First-principles data

crystal; symmetry; functional; remark; highest phonon wavenumber at q = 0 (without LO–TO splitting) [1/cm]
LiTaO2; P63/mmc; PBEsol; without LO-TO splitting; 678